Computed values

At the r2SCAN+rVV10 level, the band of the O-H stretch of weakly hydrogen-bonded OH bonded to two Hf (the higher in wavenumber of 2 such; 2 modes per cell) at the reacting site after the step O-H* + HfCl4 → O-HfCl3* + HCl on amorphous HfO2 with 6.7 OH per nm² (1.2 nm² cell) (remark: such values missed their lab check in r2SCAN+rVV10; one small patch, and a learned potential made the glass; the product may have lower forms) shows an ω_harm (lowest mode of the band) of 3732 cm^-1, a harmonic vibrational frequency of the band's highest mode of 3747 cm^-1, a harmonic wavenumber for polarization perpendicular to the surface of 3746 cm^-1 and a harmonic frequency for in-plane polarization of 3736 cm^-1.